Relaxed structures from a DFT study of Ag on Ge's site in Ge4Se3S (P-1)

They can include metastable forms and reference structures, such as a clean host or a free molecule. Learned potentials proposed many of the starting structures, and made any amorphous part.

A periodic cell (AgGe31S8Se24, charge -1), relaxed in r2SCAN+rVV10 with forces of up to 0.11 eV/Å left:
64
Lattice="-11.7588 0.0165 -0.0215 3.5389 -2.9523 -10.8487 -3.7098 -11.5476 0.0072" pbc="T T T"
Ge -6.986 -7.56 -9.551
Ag -11.751 -13.511 -9.485
Ge -5.89 -13.48 -9.513
Ge -9.329 -10.5 -9.47
Ge -1.072 -7.707 -9.511
Ge 1.289 -4.764 -9.459
Ge -3.401 -10.626 -9.44
Ge -4.564 -4.77 -9.413
Se -2.624 -13.842 -9.331
Se -0.025 -10.849 -9.328
Se -8.434 -13.799 -9.188
Se -5.929 -10.945 -9.235
Se -3.568 -8.087 -9.225
Se -9.457 -7.961 -9.221
Se -1.215 -5.174 -9.213
Se -7.077 -5.041 -9.145
S -2.924 -10.986 -7.094
S -8.87 -10.903 -7.078
Se -6.518 -7.993 -7.055
S -10.001 -5.077 -7.069
Se -0.644 -8.018 -7.015
S -4.089 -5.171 -7.049
Se -1.734 -2.244 -7.014
Ge -12.275 -10.58 -6.884
Se -7.582 -2.218 -6.86
Ge 0.825 -1.873 -6.867
Ge -6.487 -10.541 -6.767
Ge -8.814 -13.323 -6.673
Ge -4.009 -7.591 -6.732
Ge -9.907 -7.488 -6.725
Ge -1.7 -4.786 -6.731
Ge -7.61 -4.713 -6.619
Ge -8.941 -1.183 -4.28
Ge -4.341 -9.741 -4.156
Ge -3.105 -1.149 -4.172
Ge -10.232 -9.721 -4.145
Ge -7.912 -6.921 -4.144
Ge -2.034 -6.94 -4.148
Ge -5.441 -3.955 -4.131
Ge 0.43 -3.952 -4.131
Se -10.165 -12.253 -3.814
Se -4.294 -12.279 -3.825
S -7.853 -9.335 -3.79
S -1.966 -9.348 -3.78
Se -11.279 -6.481 -3.846
Se -5.398 -6.491 -3.825
S -8.942 -3.588 -3.81
S -3.056 -3.56 -3.791
Se -4.875 -9.361 -1.674
Se -2.459 -6.448 -1.65
Se -9.411 -0.681 -1.705
Se -3.553 -0.683 -1.657
Se -10.767 -9.336 -1.648
Se -8.355 -6.436 -1.638
Se -11.85 -3.552 -1.639
Se -5.985 -3.568 -1.643
Ge -13.279 -9.711 -1.426
Ge -7.385 -9.702 -1.405
Ge -8.503 -3.901 -1.426
Ge -2.611 -3.914 -1.409
Ge -10.851 -6.811 -1.33
Ge -4.949 -6.847 -1.301
Ge -6.054 -1.039 -1.313
Ge -0.142 -1.033 -1.333

A periodic cell (AgGe31S8Se24, charge -1), relaxed in r2SCAN+rVV10 with forces of up to 0.13 eV/Å left:
64
Lattice="-11.7588 0.0165 -0.0215 3.5389 -2.9523 -10.8487 -3.7098 -11.5476 0.0072" pbc="T T T"
Ge -11.771 -13.425 -9.644
Ge -5.896 -13.457 -9.524
Ge -9.281 -10.56 -9.52
Ge -6.946 -7.663 -9.5
Se 0.009 -10.961 -9.412
Ge -0.998 -7.685 -9.383
Ge -4.509 -4.831 -9.418
Ge 1.357 -4.745 -9.425
Ge -3.448 -10.649 -9.283
Se -8.39 -13.842 -9.236
Se -2.52 -13.766 -9.216
Se -5.991 -10.922 -9.243
Se -3.515 -8.083 -9.197
Se -9.438 -8.017 -9.227
Se -7.02 -5.143 -9.188
Se -1.154 -5.138 -9.222
S -8.917 -10.92 -7.121
S -4.053 -5.198 -7.051
S -9.935 -5.071 -7.075
Se -7.641 -2.122 -7.108
Ag -0.854 -10.449 -6.999
Se -6.487 -8.017 -7.007
Se -1.8 -2.256 -7.024
S -3.27 -10.985 -6.926
Se -0.567 -7.859 -6.895
Ge -8.844 -13.307 -6.754
Ge -6.516 -10.572 -6.753
Ge -3.015 -13.322 -6.681
Ge -3.971 -7.617 -6.732
Ge -9.864 -7.488 -6.713
Ge -1.671 -4.793 -6.733
Ge -7.576 -4.649 -6.71
Ge -4.337 -9.77 -4.189
Ge -1.982 -6.972 -4.226
Ge -3.13 -1.176 -4.155
Ge -12.751 -12.645 -4.148
Ge -10.239 -9.663 -4.127
Ge -7.873 -6.904 -4.139
Ge -5.436 -3.988 -4.137
Ge 0.431 -3.962 -4.133
Se -10.217 -12.23 -3.858
Se -4.326 -12.311 -3.819
S -1.951 -9.379 -3.807
S -7.855 -9.318 -3.783
Se -11.232 -6.485 -3.837
Se -5.37 -6.507 -3.79
S -3.059 -3.579 -3.782
S -8.945 -3.511 -3.827
Se -4.859 -9.398 -1.677
Se -2.412 -6.476 -1.688
Se -5.974 -3.56 -1.652
Se -9.454 -0.667 -1.653
Se -3.575 -0.676 -1.653
Se -10.769 -9.321 -1.642
Se -8.326 -6.417 -1.635
Se -11.832 -3.579 -1.648
Ge -13.299 -9.666 -1.447
Ge -7.378 -9.693 -1.408
Ge -2.585 -3.962 -1.404
Ge -8.486 -3.892 -1.446
Ge -6.076 -1.035 -1.365
Ge -10.83 -6.787 -1.319
Ge -0.189 -1.068 -1.304
Ge -4.881 -6.886 -1.243

A periodic cell (AgGe31S8Se24, charge +1), relaxed in r2SCAN+rVV10:
64
Lattice="-11.7588 0.0165 -0.0215 3.5389 -2.9523 -10.8487 -3.7098 -11.5476 0.0072" pbc="T T T"
Ge -11.748 -13.449 -9.733
Ge -7.12 -7.637 -9.659
Ge -9.38 -10.572 -9.551
Ge -5.796 -13.418 -9.537
Ge -4.443 -4.768 -9.486
Ge -3.49 -10.418 -9.416
Ge -1.271 -7.84 -9.45
Se -8.295 -13.769 -9.272
Se -0.043 -11.03 -9.291
Se -3.821 -7.893 -9.326
Se -6.978 -5.123 -9.298
Ge 1.424 -4.899 -9.342
Se -5.938 -10.894 -9.167
Se -9.658 -8.009 -9.248
Se -2.472 -13.852 -9.13
Se -1.062 -5.332 -8.996
Se -7.486 -2.227 -7.191
S -8.917 -10.935 -7.125
Se -6.771 -7.949 -7.086
S -4.083 -5.064 -7.078
S -2.964 -10.372 -7.002
S -9.711 -5.204 -7.016
Se -1.675 -2.232 -7.012
Se -1.333 -8.771 -6.929
Ge -8.727 -13.32 -6.784
Ge -4.091 -7.467 -6.758
Ge -7.346 -4.737 -6.77
Ge -6.589 -10.486 -6.69
Ge -9.427 -7.567 -6.701
Ge 0.794 -1.874 -6.677
Ge -1.727 -4.764 -6.575
Ag -12.135 -11.312 -6.501
Ge -11.27 -3.907 -4.242
Ge -3.092 -1.131 -4.157
Ge -12.618 -12.604 -4.099
Ge -10.266 -9.691 -4.126
Ge -4.393 -9.669 -4.109
Ge -7.888 -6.921 -4.121
Ge -2.087 -6.915 -4.119
Ge -5.451 -3.948 -4.126
Se -11.308 -6.455 -3.96
Se -4.277 -12.221 -3.894
S -8.898 -3.474 -3.87
Se -10.12 -12.249 -3.785
S -7.878 -9.324 -3.791
Se -5.406 -6.486 -3.772
S -3.049 -3.556 -3.812
S -2.021 -9.297 -3.697
Se -11.831 -3.552 -1.761
Se -8.398 -6.385 -1.697
Se -9.418 -0.623 -1.67
Se -4.904 -9.374 -1.609
Se -10.776 -9.301 -1.649
Se -2.479 -6.412 -1.633
Se -5.932 -3.567 -1.633
Se -3.506 -0.664 -1.633
Ge -8.47 -3.841 -1.481
Ge -7.424 -9.683 -1.4
Ge -13.287 -9.638 -1.374
Ge -10.897 -6.77 -1.426
Ge -2.594 -3.877 -1.448
Ge -0.167 -1.036 -1.393
Ge -5.991 -1.051 -1.299
Ge -4.944 -6.861 -1.201

A periodic cell (AgGe31S8Se24, charge -3), relaxed in r2SCAN+rVV10:
64
Lattice="-11.7588 0.0165 -0.0215 3.5389 -2.9523 -10.8487 -3.7098 -11.5476 0.0072" pbc="T T T"
Ge -11.788 -13.271 -9.649
Ge -5.887 -13.465 -9.536
Ge -9.399 -10.57 -9.461
Ge -6.948 -7.675 -9.522
Ge -0.997 -7.681 -9.437
Ge -4.497 -4.833 -9.43
Ge 1.396 -4.713 -9.431
Se -5.995 -10.941 -9.263
Ge -3.42 -10.615 -9.333
Se -8.388 -13.849 -9.23
Se -2.508 -13.741 -9.195
Se -3.519 -8.052 -9.216
Se -9.439 -8.021 -9.19
Se -7 -5.151 -9.184
Se -1.118 -5.103 -9.241
Se -0.081 -10.876 -9.096
S -8.861 -10.949 -7.051
S -4.012 -5.194 -7.06
S -9.933 -5.068 -7.065
S -3.222 -10.883 -7
Se -6.462 -8.037 -7.029
Se -0.628 -7.824 -6.973
Se -7.606 -2.178 -7.036
Se -1.764 -2.231 -7.036
Ge -6.43 -10.59 -6.753
Ge -8.79 -13.347 -6.713
Ge -2.999 -13.214 -6.683
Ge -3.942 -7.622 -6.731
Ge -9.924 -7.482 -6.681
Ge -1.62 -4.801 -6.736
Ge -7.56 -4.692 -6.65
Ag -12.583 -10.321 -6.001
Ge -12.469 -12.533 -4.676
Ge -10.398 -10.028 -4.578
Ge -11.168 -4.042 -4.189
Ge -6.878 -12.639 -4.081
Ge -7.815 -7.075 -4.093
Ge -5.426 -3.983 -4.094
Ge -4.604 -9.609 -4.012
Ge -2.107 -6.83 -4.045
Se -10.072 -12.42 -3.909
S -8.836 -3.935 -3.858
Se -4.387 -12.186 -3.828
S -7.546 -9.429 -3.785
Se -11.296 -6.555 -3.843
S -3.05 -3.525 -3.772
S -2.173 -9.17 -3.674
Se -5.326 -6.505 -3.73
Se -10.808 -9.466 -1.894
Se -9.432 -0.612 -1.923
Se -11.785 -3.544 -1.694
Se -8.291 -6.633 -1.59
Ge -8.515 -4.06 -1.552
Se -5.978 -3.624 -1.628
Se -3.592 -0.687 -1.589
Ge -7.449 -9.65 -1.452
Se -4.872 -9.342 -1.479
Se -2.417 -6.359 -1.548
Ge -13.277 -9.708 -1.409
Ge -10.805 -7.006 -1.368
Ge -2.545 -3.823 -1.412
Ge -6.105 -1.07 -1.36
Ge -0.075 -1.032 -1.382
Ge -4.896 -6.814 -1.155

A periodic cell (AgGe31S8Se24, charge -2, atomic moments summing to 0.6 μB), relaxed in r2SCAN+rVV10:
64
Lattice="-11.7588 0.0165 -0.0215 3.5389 -2.9523 -10.8487 -3.7098 -11.5476 0.0072" pbc="T T T"
Ge -11.771 -13.3 -9.596
Ge -5.87 -13.471 -9.535
Ge -9.397 -10.584 -9.467
Ge -6.939 -7.695 -9.521
Ge -0.991 -7.718 -9.433
Ge -4.478 -4.848 -9.439
Ge 1.398 -4.737 -9.434
Se -5.967 -10.945 -9.273
Ge -3.395 -10.638 -9.33
Se -8.371 -13.862 -9.249
Se -2.5 -13.759 -9.207
Se -3.513 -8.076 -9.227
Se -9.437 -8.03 -9.211
Se -6.988 -5.166 -9.217
Se -1.112 -5.135 -9.25
Se -0.073 -10.899 -9.083
S -8.851 -10.959 -7.08
S -4.012 -5.206 -7.071
S -9.921 -5.09 -7.079
S -3.186 -10.925 -6.993
Se -6.467 -8.045 -7.031
Se -0.614 -7.862 -6.963
Se -7.591 -2.201 -7.05
Se -1.749 -2.249 -7.039
Ge -6.435 -10.606 -6.774
Ge -3.945 -7.63 -6.752
Ge -1.618 -4.814 -6.753
Ge -8.787 -13.35 -6.744
Ge -2.973 -13.254 -6.701
Ge -9.916 -7.501 -6.718
Ge -7.542 -4.717 -6.715
Ag -12.602 -10.326 -5.911
Ge -12.556 -12.593 -4.414
Ge -10.322 -9.885 -4.319
Ge -7.865 -6.99 -4.173
Ge -11.261 -3.974 -4.175
Ge -4.497 -9.678 -4.082
Ge -2.087 -6.839 -4.099
Ge -5.417 -3.987 -4.119
Ge -3.125 -1.137 -4.131
S -8.895 -3.665 -3.865
Se -10.096 -12.356 -3.842
Se -4.332 -12.239 -3.827
S -7.77 -9.381 -3.842
Se -11.288 -6.507 -3.847
Se -5.363 -6.521 -3.775
S -3.041 -3.551 -3.766
S -2.121 -9.219 -3.708
Se -10.803 -9.398 -1.779
Se -9.415 -0.628 -1.836
Se -8.333 -6.518 -1.661
Se -11.807 -3.558 -1.674
Se -4.911 -9.358 -1.579
Se -2.447 -6.405 -1.591
Se -5.961 -3.619 -1.642
Se -3.555 -0.671 -1.627
Ge -7.461 -9.661 -1.471
Ge -8.498 -3.969 -1.519
Ge -13.291 -9.698 -1.379
Ge -10.83 -6.89 -1.355
Ge -2.571 -3.875 -1.39
Ge -0.105 -1.044 -1.352
Ge -6.046 -1.087 -1.314
Ge -4.935 -6.833 -1.217

A periodic cell (AgGe31S8Se24, charge -1), relaxed in r2SCAN+rVV10:
64
Lattice="-11.7588 0.0165 -0.0215 3.5389 -2.9523 -10.8487 -3.7098 -11.5476 0.0072" pbc="T T T"
Ge -6.979 -7.627 -9.559
Ge -11.738 -13.436 -9.535
Ge -5.879 -13.431 -9.526
Ge -9.31 -10.555 -9.457
Ge -3.436 -10.559 -9.452
Ge -1.089 -7.665 -9.522
Ge -4.557 -4.752 -9.496
Ge 1.359 -4.816 -9.441
Se -8.376 -13.778 -9.186
Se -2.481 -13.828 -9.202
Se -5.952 -10.907 -9.221
Se -0.066 -10.914 -9.19
Se -9.471 -8.02 -9.234
Se -3.586 -8.029 -9.232
Se -7.067 -5.111 -9.197
Se -1.165 -5.143 -9.219
S -8.858 -10.889 -7.076
S -3.003 -10.922 -7.078
S -9.978 -5.138 -7.077
S -4.077 -5.135 -7.097
Se -6.53 -7.973 -7.047
Se -0.659 -8.012 -7.009
Se -7.614 -2.195 -7.034
Se -1.713 -2.217 -7.012
Ge -8.811 -13.298 -6.667
Ge -2.917 -13.339 -6.708
Ge -6.477 -10.508 -6.728
Ge -0.614 -10.548 -6.704
Ge -9.896 -7.549 -6.716
Ge -4.018 -7.535 -6.727
Ge -1.696 -4.767 -6.726
Ge -7.595 -4.73 -6.682
Ge -10.206 -9.742 -4.153
Ge -11.308 -4.019 -4.173
Ge -6.787 -12.664 -4.144
Ge -4.348 -9.749 -4.105
Ge -2.058 -6.976 -4.125
Ge -7.942 -6.905 -4.124
Ge -5.463 -3.906 -4.138
Ag -8.934 -1.279 -4.082
Se -10.068 -12.216 -3.959
Se -5.422 -6.459 -3.86
S -8.97 -3.802 -3.929
Se -4.241 -12.268 -3.786
S -7.827 -9.319 -3.801
Se -11.319 -6.556 -3.842
S -3.074 -3.537 -3.812
S -1.982 -9.37 -3.742
Se -11.841 -3.57 -1.665
Se -6.021 -3.547 -1.682
Se -3.539 -0.671 -1.654
Se -10.76 -9.39 -1.645
Se -4.891 -9.321 -1.63
Se -8.355 -6.478 -1.621
Se -2.499 -6.427 -1.639
Ge -8.566 -3.922 -1.58
Ge -6.071 -0.998 -1.488
Se -9.486 -0.625 -1.547
Ge -13.291 -9.699 -1.36
Ge -7.407 -9.683 -1.438
Ge -4.993 -6.789 -1.36
Ge -2.602 -3.889 -1.449
Ge -10.855 -6.873 -1.34
Ge -0.163 -1.051 -1.257

A periodic cell (AgGe31S8Se24, charge +1), relaxed in r2SCAN+rVV10 with forces of up to 0.11 eV/Å left:
64
Lattice="-11.7588 0.0165 -0.0215 3.5389 -2.9523 -10.8487 -3.7098 -11.5476 0.0072" pbc="T T T"
Ge -11.812 -13.397 -9.551
Ge -5.935 -13.416 -9.488
Ge -1.136 -7.657 -9.511
Ge -6.991 -7.628 -9.516
Ge -9.35 -10.546 -9.447
Ge -3.494 -10.547 -9.42
Ge -4.536 -4.784 -9.402
Ge 1.325 -4.796 -9.431
Se -9.493 -8.009 -9.267
Se -8.437 -13.796 -9.227
Se -2.544 -13.797 -9.211
Se -6.016 -10.892 -9.184
Se -0.119 -10.885 -9.202
Se -3.636 -8.01 -9.194
Se -7.057 -5.101 -9.239
Se -1.197 -5.126 -9.201
S -8.925 -10.887 -7.074
S -3.051 -10.91 -7.053
S -9.983 -5.137 -7.076
Se -0.689 -7.997 -7.002
Se -6.591 -7.949 -7.009
S -4.115 -5.121 -7.033
Se -7.663 -2.19 -7
Se -1.787 -2.197 -6.984
Ge -8.838 -13.304 -6.716
Ge -2.988 -13.323 -6.723
Ge -6.543 -10.495 -6.696
Ge -0.661 -10.532 -6.716
Ge -9.924 -7.561 -6.746
Ge -4.066 -7.539 -6.69
Ge -7.605 -4.755 -6.715
Ge -1.719 -4.751 -6.709
Ag -8.634 -1.434 -4.399
Ge -10.137 -9.734 -4.168
Ge -11.267 -4.035 -4.22
Ge -4.402 -9.678 -4.095
Ge -7.928 -6.882 -4.073
Ge -2.072 -6.895 -4.124
Ge -5.462 -3.893 -4.086
Ge -6.872 -12.618 -4.008
Se -9.902 -12.213 -3.88
Se -4.32 -12.227 -3.879
Se -11.313 -6.557 -3.859
S -8.924 -3.874 -3.888
S -7.787 -9.315 -3.765
S -2.014 -9.293 -3.815
Se -5.415 -6.446 -3.817
S -3.08 -3.49 -3.79
Se -9.423 -0.64 -1.987
Se -10.778 -9.369 -1.663
Se -11.824 -3.546 -1.714
Se -4.874 -9.316 -1.592
Se -8.35 -6.494 -1.56
Se -2.471 -6.42 -1.631
Se -6 -3.552 -1.606
Ge -13.274 -9.745 -1.514
Ge -8.546 -3.937 -1.525
Se -3.484 -0.673 -1.517
Ge -7.392 -9.663 -1.385
Ge -10.864 -6.854 -1.355
Ge -2.582 -3.871 -1.426
Ge -6.039 -1.017 -1.381
Ge -0.074 -1.043 -1.444
Ge -4.972 -6.775 -1.311

A periodic cell (AgGe31S8Se24, charge -3), relaxed in r2SCAN+rVV10:
64
Lattice="-11.7588 0.0165 -0.0215 3.5389 -2.9523 -10.8487 -3.7098 -11.5476 0.0072" pbc="T T T"
Ge -11.84 -13.32 -9.683
Ge -7.001 -7.71 -9.578
Ge -4.571 -4.813 -9.562
Ge -5.815 -13.494 -9.486
Ge -9.415 -10.568 -9.511
Ge -1.023 -7.572 -9.461
Ge 1.304 -4.614 -9.505
Se -8.386 -13.825 -9.345
Se -5.858 -10.938 -9.263
Ge -3.293 -10.643 -9.26
Se -3.517 -8.059 -9.264
Se -9.487 -8.028 -9.262
Se -7.086 -5.181 -9.307
Se -1.216 -5.01 -9.285
Se -2.517 -13.699 -9.178
Se -0.09 -10.89 -9.155
S -4.133 -5.167 -7.164
Se -7.599 -2.213 -7.205
S -8.825 -10.973 -7.143
Se -6.51 -8.028 -7.084
S -9.969 -5.036 -7.143
Se -0.652 -7.782 -7.019
Se -1.952 -2.189 -7.025
Ge -8.752 -13.39 -6.837
S -3.153 -10.767 -6.835
Ge -6.459 -10.593 -6.81
Ge -4.007 -7.56 -6.814
Ge -9.964 -7.435 -6.753
Ge -7.59 -4.689 -6.81
Ge -1.764 -4.691 -6.792
Ge -2.959 -13.006 -5.989
Ge -12.756 -10.576 -5.798
Ag -8.959 -1.208 -4.404
Ge -2.014 -6.944 -4.324
Ge -6.95 -12.66 -4.163
Ge -4.444 -9.708 -4.209
Ge -11.224 -4.011 -4.206
Ge -10.15 -9.792 -4.131
Ge -7.931 -6.924 -4.119
Ge -5.511 -3.925 -4.133
Se -10.031 -12.264 -3.866
Se -11.274 -6.545 -3.886
S -8.901 -3.77 -3.879
Se -4.377 -12.24 -3.828
S -7.796 -9.343 -3.752
S -2.021 -9.342 -3.842
Se -5.43 -6.466 -3.81
S -3.125 -3.526 -3.826
Se -2.454 -6.445 -1.754
Se -4.828 -9.349 -1.694
Se -11.837 -3.58 -1.72
Se -6.013 -3.565 -1.658
Se -9.44 -0.686 -1.687
Se -10.753 -9.385 -1.65
Se -8.358 -6.497 -1.621
Se -3.509 -0.685 -1.642
Ge -8.545 -3.939 -1.536
Ge -2.599 -3.921 -1.461
Ge -10.864 -6.868 -1.351
Ge -6.048 -1.017 -1.394
Ge -7.337 -9.715 -1.339
Ge -4.902 -6.838 -1.277
Ge -13.247 -9.826 -1.224
Ge -0.08 -1.073 -1.221

A periodic cell (AgGe31S8Se24, charge -2, atomic moments summing to 0.6 μB), relaxed in r2SCAN+rVV10 with forces of up to 0.11 eV/Å left:
64
Lattice="-11.7588 0.0165 -0.0215 3.5389 -2.9523 -10.8487 -3.7098 -11.5476 0.0072" pbc="T T T"
Ge -11.766 -13.31 -9.592
Ge -6.998 -7.701 -9.558
Ge -5.8 -13.471 -9.493
Ge -1.059 -7.626 -9.469
Ge -4.528 -4.803 -9.512
Ge -9.437 -10.564 -9.438
Ge -3.39 -10.554 -9.385
Ge 1.351 -4.692 -9.441
Se -8.337 -13.813 -9.288
Se -5.922 -10.928 -9.252
Se -3.574 -8.007 -9.253
Se -7.045 -5.176 -9.274
Se -9.498 -8.021 -9.224
Se -1.169 -5.068 -9.232
Se -2.476 -13.727 -9.11
Se -0.103 -10.907 -8.957
S -8.825 -10.958 -7.092
Se -6.528 -8.02 -7.06
S -9.942 -5.093 -7.091
S -4.087 -5.147 -7.112
Se -7.519 -2.276 -7.127
S -3.178 -10.812 -6.961
Se -0.689 -7.855 -6.974
Se -1.797 -2.194 -6.986
Ge -8.716 -13.373 -6.781
Ge -6.456 -10.57 -6.764
Ge -4.02 -7.552 -6.769
Ge -7.533 -4.773 -6.773
Ge -9.949 -7.495 -6.715
Ge -1.704 -4.744 -6.736
Ge -2.927 -13.169 -6.518
Ge -0.95 -10.494 -6.048
Ag -12.637 -12.786 -4.669
Ge -4.432 -9.735 -4.156
Ge -2.051 -6.928 -4.232
Ge -11.257 -4.008 -4.192
Ge -6.906 -12.639 -4.111
Ge -10.189 -9.793 -4.13
Ge -7.965 -6.89 -4.113
Ge -5.5 -3.9 -4.113
Se -10.055 -12.255 -3.882
S -2.021 -9.339 -3.867
Se -11.305 -6.548 -3.855
S -8.934 -3.746 -3.895
Se -4.346 -12.253 -3.824
S -7.834 -9.317 -3.775
Se -5.45 -6.454 -3.822
S -3.115 -3.513 -3.796
Se -9.445 -0.676 -1.813
Se -10.756 -9.396 -1.652
Se -2.484 -6.439 -1.689
Se -11.85 -3.574 -1.706
Se -4.869 -9.322 -1.645
Se -8.377 -6.463 -1.613
Ge -8.57 -3.886 -1.551
Se -6.025 -3.552 -1.647
Se -3.541 -0.652 -1.602
Ge -7.391 -9.671 -1.395
Ge -2.607 -3.907 -1.442
Ge -6.088 -1.003 -1.414
Ge -13.255 -9.824 -1.339
Ge -10.875 -6.868 -1.337
Ge -4.961 -6.801 -1.327
Ge -0.102 -1.047 -1.318

A periodic cell (AgGe31S8Se24, atomic moments summing to 0.7 μB), relaxed in r2SCAN+rVV10 with forces of up to 0.11 eV/Å left:
64
Lattice="-11.7588 0.0165 -0.0215 3.5389 -2.9523 -10.8487 -3.7098 -11.5476 0.0072" pbc="T T T"
Ge -11.774 -13.405 -9.529
Ge -5.895 -13.418 -9.517
Ge -1.108 -7.666 -9.517
Ge -6.979 -7.637 -9.544
Ge -9.352 -10.553 -9.447
Ge -3.485 -10.55 -9.437
Ge -4.532 -4.79 -9.442
Ge 1.341 -4.796 -9.432
Se -8.393 -13.802 -9.217
Se -2.504 -13.803 -9.177
Se -6.005 -10.895 -9.201
Se -0.112 -10.897 -9.167
Se -9.478 -8.021 -9.234
Se -3.61 -8.017 -9.211
Se -7.053 -5.113 -9.236
Se -1.178 -5.139 -9.204
S -8.892 -10.896 -7.079
S -3.042 -10.893 -7.066
S -9.961 -5.141 -7.085
S -4.083 -5.126 -7.064
Se -6.569 -7.973 -7.031
Se -0.681 -8.009 -7
Se -7.627 -2.21 -7.019
Se -1.746 -2.212 -7.002
Ge -8.812 -13.309 -6.713
Ge -2.964 -13.304 -6.696
Ge -6.51 -10.51 -6.709
Ge -0.66 -10.533 -6.681
Ge -9.912 -7.558 -6.719
Ge -4.048 -7.54 -6.713
Ge -7.58 -4.762 -6.717
Ge -1.692 -4.761 -6.707
Ag -8.789 -1.33 -4.429
Ge -10.166 -9.736 -4.152
Ge -11.299 -4.017 -4.19
Ge -6.864 -12.631 -4.061
Ge -4.391 -9.695 -4.102
Ge -7.943 -6.884 -4.093
Ge -2.076 -6.917 -4.124
Ge -5.477 -3.895 -4.111
Se -9.984 -12.205 -3.889
S -8.973 -3.822 -3.888
Se -4.3 -12.234 -3.846
S -7.811 -9.302 -3.768
S -2.013 -9.31 -3.788
Se -11.334 -6.544 -3.839
Se -5.428 -6.445 -3.819
S -3.093 -3.505 -3.792
Se -9.435 -0.626 -1.861
Se -10.785 -9.368 -1.652
Se -11.85 -3.543 -1.692
Se -4.88 -9.312 -1.609
Se -8.375 -6.482 -1.586
Se -2.494 -6.414 -1.638
Se -6.023 -3.545 -1.645
Se -3.497 -0.666 -1.565
Ge -13.289 -9.728 -1.46
Ge -8.573 -3.924 -1.537
Ge -7.397 -9.668 -1.397
Ge -2.609 -3.868 -1.429
Ge -6.048 -1.008 -1.402
Ge -0.095 -1.033 -1.382
Ge -10.88 -6.855 -1.338
Ge -4.988 -6.777 -1.318

A periodic cell (AgGe31S8Se24, charge -1), relaxed in r2SCAN+rVV10:
64
Lattice="-11.7588 0.0165 -0.0215 3.5389 -2.9523 -10.8487 -3.7098 -11.5476 0.0072" pbc="T T T"
Ge -11.741 -13.427 -9.625
Ge -5.888 -13.451 -9.528
Ge -9.294 -10.596 -9.518
Ge -6.949 -7.68 -9.517
Ge -0.996 -7.72 -9.39
Ge -4.515 -4.832 -9.439
Ge 1.369 -4.778 -9.433
Se -0.01 -10.962 -9.342
Ge -3.406 -10.653 -9.306
Se -9.439 -8.045 -9.25
Se -8.388 -13.841 -9.25
Se -2.498 -13.799 -9.241
Se -5.961 -10.915 -9.239
Se -3.511 -8.096 -9.196
Se -1.145 -5.168 -9.228
Se -7.027 -5.146 -9.212
S -8.903 -10.928 -7.116
S -4.061 -5.187 -7.07
S -9.93 -5.108 -7.086
Se -7.63 -2.132 -7.103
S -3.181 -10.99 -6.961
Se -6.497 -8.021 -7.026
Se -1.784 -2.265 -7.042
Se -0.575 -7.938 -6.909
Ge -8.828 -13.316 -6.758
Ag -0.653 -10.578 -6.766
Ge -2.985 -13.324 -6.729
Ge -6.493 -10.572 -6.748
Ge -3.984 -7.6 -6.73
Ge -9.876 -7.532 -6.743
Ge -1.671 -4.798 -6.744
Ge -7.577 -4.684 -6.728
Ge -4.358 -9.774 -4.2
Ge -10.239 -9.706 -4.171
Ge -1.994 -6.975 -4.233
Ge -7.899 -6.917 -4.17
Ge -3.133 -1.183 -4.168
Ge -9.017 -1.134 -4.187
Ge -5.448 -3.98 -4.147
Ge 0.433 -3.978 -4.148
Se -10.195 -12.265 -3.858
Se -11.244 -6.499 -3.852
Se -4.333 -12.313 -3.833
S -1.973 -9.381 -3.823
S -7.859 -9.339 -3.834
Se -5.385 -6.506 -3.82
S -3.064 -3.588 -3.806
S -8.938 -3.534 -3.848
Se -10.776 -9.357 -1.681
Se -4.876 -9.399 -1.697
Se -2.437 -6.481 -1.704
Se -8.341 -6.443 -1.658
Se -11.844 -3.593 -1.668
Se -5.98 -3.588 -1.657
Se -9.451 -0.678 -1.685
Se -3.572 -0.674 -1.669
Ge -13.301 -9.682 -1.471
Ge -7.399 -9.688 -1.453
Ge -8.493 -3.914 -1.461
Ge -2.604 -3.966 -1.43
Ge -6.066 -1.06 -1.358
Ge -4.913 -6.888 -1.286
Ge -10.84 -6.826 -1.342
Ge -0.188 -1.079 -1.33

A periodic cell (AgGe31S8Se24, charge -1), relaxed in r2SCAN+rVV10 with forces of up to 0.11 eV/Å left:
64
Lattice="-11.7588 0.0165 -0.0215 3.5389 -2.9523 -10.8487 -3.7098 -11.5476 0.0072" pbc="T T T"
Ge -11.781 -13.3 -9.561
Ge -5.894 -13.456 -9.528
Ge -6.945 -7.692 -9.507
Ge -9.417 -10.584 -9.436
Ge -0.991 -7.694 -9.412
Ge -4.491 -4.85 -9.432
Ge 1.379 -4.736 -9.419
Se -6.01 -10.923 -9.274
Ge -3.438 -10.65 -9.329
Se -8.387 -13.864 -9.25
Se -2.514 -13.758 -9.207
Se -3.51 -8.084 -9.212
Se -9.439 -8.029 -9.206
Se -7.008 -5.158 -9.226
Se -1.136 -5.115 -9.247
Se -0.096 -10.894 -8.991
S -8.867 -10.95 -7.077
S -4.027 -5.203 -7.07
S -9.9 -5.068 -7.078
Se -7.615 -2.209 -7.067
S -3.271 -10.95 -6.986
Se -6.482 -8.047 -7.022
Se -1.802 -2.263 -7.035
Se -0.6 -7.828 -6.93
Ge -8.814 -13.341 -6.76
Ge -6.455 -10.612 -6.769
Ge -3.964 -7.624 -6.751
Ge -3.024 -13.268 -6.71
Ge -9.904 -7.477 -6.722
Ge -1.638 -4.811 -6.75
Ge -7.525 -4.719 -6.741
Ag -0.861 -10.418 -6.214
Ge -12.671 -12.646 -4.181
Ge -10.242 -9.728 -4.159
Ge -7.901 -6.92 -4.175
Ge -3.107 -1.178 -4.161
Ge -4.399 -9.735 -4.134
Ge -2.028 -6.901 -4.148
Ge -5.428 -3.98 -4.145
Ge 0.415 -3.926 -4.144
S -8.943 -3.493 -3.851
Se -10.155 -12.272 -3.821
Se -4.308 -12.275 -3.808
S -7.878 -9.338 -3.808
S -2.011 -9.324 -3.787
Se -11.267 -6.454 -3.837
Se -5.381 -6.512 -3.809
S -3.05 -3.588 -3.778
Se -10.775 -9.329 -1.673
Se -8.358 -6.407 -1.668
Se -5.953 -3.591 -1.651
Se -3.552 -0.67 -1.655
Se -9.436 -0.65 -1.694
Se -4.892 -9.367 -1.625
Se -2.465 -6.456 -1.62
Se -11.827 -3.569 -1.649
Ge -8.476 -3.88 -1.462
Ge -13.288 -9.663 -1.418
Ge -7.418 -9.691 -1.412
Ge -2.589 -3.925 -1.389
Ge -10.85 -6.794 -1.328
Ge -4.962 -6.84 -1.28
Ge -6.037 -1.069 -1.319
Ge -0.167 -1.059 -1.302
